Q: What does PET-OMAD-S (machine-learned potential) give for rhombohedral Ga13Ge2 in R-3m?
A: The elastic tensor component C44 is 17.23 GPa, the isotropic Poisson ratio (VRH) is 0.313, the vL (polycrystal) is 3.666 km s⁻¹, the isotropic aggregate VS is 1.914 km s⁻¹ and the θD from elastic constants is 223.2 K.

Q: What does PET-OMat-S (machine-learned potential) give for orthorhombic NbHfCo4Si4 in Cmmm?
A: The isotropic shear modulus μ (Hill approximation) is 97.87 GPa, the polycrystalline Young's modulus (Hill) is 251.0 GPa, the isotropic Poisson ratio (VRH) is 0.282, the vL (polycrystal) is 6.416 km s⁻¹, the isotropic aggregate VS is 3.533 km s⁻¹ and the θD from elastic constants is 497.0 K.

Q: What does DFT (LDA) give for rhombohedral Bi2Se3 (+2% biaxial strain in the (0001) plane)?
A: The strain-induced change in total energy is 6.085 meV per atom and the average in-plane stress (tensile positive) is 1.754 GPa.

Task: estimate the DFT-PBEsol result for trigonal AlGaN2 in P3m1 (P3m1 order with 38% unlike pairs).
Answer: mean atomic volume 10.9 A^3/atom

Q: What does CHGNet 0.3.0 (machine-learned potential) give for rhombohedral Cu3Ni in R-3m (-1% biaxial strain in the (0001) plane)?
A: The mean atomic volume is 11.4 A^3/atom.

Task: estimate the PBE+D3(BJ) result for rhombohedral InTlNP in R3m (at 3 GPa) (remark: doubtful).
Answer: mean Fermi velocity ⟨vF⟩ 3.974 10⁵ m/s

Task: estimate the DFT-PBEsol result for LaLuO3 in P3m1 (+2% uniaxial strain along [0001], other dimensions held).
Answer: ε(0) 22.7
In the lab, unstrained LaLuO3 (perovskite, Pnma) shows a static permittivity of 22 (single crystal).

Q: What does SCAN give for monoclinic Al4P2AsSb in Cm?
A: The hole effective mass (harmonic mean over directions) is 0.266 m₀.

Q: What does PET-OMAD-S (machine-learned potential) give for monoclinic Al2InScN4 in P2/m?
A: The lowest Γ-point phonon frequency excluding acoustic modes (imaginary reported as negative) is 150.4 cm^-1.

Task: estimate the DFT-PBE result for Zr3TiO8 in C222 (-1.5% biaxial strain in the (100) plane) (remark: doubtful: it includes the strain energy of another functional's geometry).
Answer: strain-induced change in total energy 6.657 meV per atom

Task: estimate the TPSS result for rhombohedral Ga2AsSb in R3m (remark: doubtful: it includes the strain energy of another functional's geometry).
Answer: heat of formation -0.20 eV atom⁻¹

Task: estimate the DFT-PBEsol result for trigonal Cu2In in P-3m1.
Answer: heat of formation 0.24 eV atom⁻¹
Measurements on Cu2In (η, P63/mmc) find a formation enthalpy of -24 kJ/mol.